Calculations on tetragonal beryllium sulphide in P4$_{2}$/mnm with PBEsol on HSE06 bands + spin-orbit coupling yield a hole mobility at 300 K (in the basal plane) of 124.2 cm²/(V s), a hole mobility at 300 K (along c) of 81.12 cm²/(V s), a hole mobility at 300 K (along the stress) of 81.12 cm²/(V s) and a hole mobility at 300 K (across the stress, on average) of 124.2 cm²/(V s).
Calculations on Mg2SeTe in P3m1 with PBEsol on HSE06 bands + spin-orbit coupling yield a hole mobility at 300 K (in the basal plane) of 50.14 cm²/(V s), a hole mobility at 300 K (along c) of 3.131 cm²/(V s), a hole mobility at 300 K (in the strained plane, on average) of 50.14 cm²/(V s) and a hole mobility at 300 K (normal to the strained plane) of 3.131 cm²/(V s).
Calculations on rhombohedral Ga2 S1 Se1 in R3m with PBEsol on HSE06 bands + spin-orbit coupling yield a hole mobility at 300 K (in the basal plane) of 27.52 cm²/(V s), a hole mobility at 300 K (along c) of 183.2 cm²/(V s), a hole mobility at 300 K (in the strained plane, on average) of 27.52 cm²/(V s) and a hole mobility at 300 K (normal to the strained plane) of 183.2 cm²/(V s).
With PBEsol on HSE06 bands + spin-orbit coupling, we obtain for rhombohedral As2 B1 Ga1 in R3m (remark: doubtful: the result may have an error that comes from the set-up or the analysis) a hole mobility at 300 K (in the basal plane) of 1258 cm²/(V s), a hole mobility at 300 K (along c) of 448.0 cm²/(V s), a hole mobility at 300 K (in the strained plane, on average) of 853.2 cm²/(V s) and a hole mobility at 300 K (normal to the strained plane) of 1258 cm²/(V s).
With PBEsol on HSE06 bands + spin-orbit coupling, we obtain for tetragonal B2 N1 P1 in P$\bar{4}$m2 (remark: doubtful: the k-mesh, or the interpolation on it, may be too coarse) a hole mobility at 300 K (in the basal plane) of 267.6 cm²/(V s), a hole mobility at 300 K (along c) of 209.8 cm²/(V s), a hole mobility at 300 K (in the strained plane, on average) of 238.7 cm²/(V s) and a hole mobility at 300 K (normal to the strained plane) of 267.6 cm²/(V s).
With PBEsol on HSE06 bands + spin-orbit coupling, we obtain for tetragonal aluminum monoxycarbide in P$\bar{4}$m2 a hole mobility at 300 K (in the basal plane) of 86.78 cm²/(V s), a hole mobility at 300 K (along c) of 11.35 cm²/(V s), a hole mobility at 300 K (in the strained plane, on average) of 86.78 cm²/(V s) and a hole mobility at 300 K (normal to the strained plane) of 11.35 cm²/(V s).
Calculations on tetragonal Ag1 B1 S2 in I$\bar{4}$2d with PBEsol on HSE06 bands + spin-orbit coupling (remark: doubtful) yield a hole mobility at 300 K (in the basal plane) of 35.80 cm²/(V s), a hole mobility at 300 K (along c) of 21.33 cm²/(V s), a hole mobility at 300 K (in the strained plane, on average) of 35.80 cm²/(V s) and a hole mobility at 300 K (normal to the strained plane) of 21.33 cm²/(V s).
With PBEsol on HSE06 bands + spin-orbit coupling, we obtain for tetragonal As1 Ga2 In1 P2 in I$\bar{4}$m2 a hole mobility at 300 K (in the basal plane) of 362.8 cm²/(V s), a hole mobility at 300 K (along c) of 260.4 cm²/(V s), a hole mobility at 300 K (in the strained plane, on average) of 362.8 cm²/(V s) and a hole mobility at 300 K (normal to the strained plane) of 260.4 cm²/(V s).
Calculations on Al3P2As in I-4m2 with PBEsol on HSE06 bands + spin-orbit coupling yield a hole mobility at 300 K (in the basal plane) of 165.5 cm²/(V s), a hole mobility at 300 K (along c) of 135.3 cm²/(V s), a hole mobility at 300 K (in the strained plane, on average) of 165.5 cm²/(V s) and a hole mobility at 300 K (normal to the strained plane) of 135.3 cm²/(V s).
Calculations on rhombohedral silicon phosphide in R3m with PBEsol on HSE06 bands + spin-orbit coupling yield a hole mobility at 300 K (in the basal plane) of 115.0 cm²/(V s).
Calculations on tetragonal Mg2 N2 Zn1 in I4/mmm with PBEsol on HSE06 bands + spin-orbit coupling yield a hole mobility at 300 K (in the basal plane) of 31.21 cm²/(V s), a hole mobility at 300 K (along c) of 21.51 cm²/(V s), a hole mobility at 300 K (in the strained plane, on average) of 26.36 cm²/(V s) and a hole mobility at 300 K (normal to the strained plane) of 31.21 cm²/(V s).
Calculations on trigonal Al1 B1 P1 Sb1 in P3m1 with PBEsol on HSE06 bands + spin-orbit coupling yield a hole mobility at 300 K (in the basal plane) of 1656 cm²/(V s), a hole mobility at 300 K (along c) of 458.3 cm²/(V s), a hole mobility at 300 K (in the strained plane, on average) of 1656 cm²/(V s) and a hole mobility at 300 K (normal to the strained plane) of 458.3 cm²/(V s).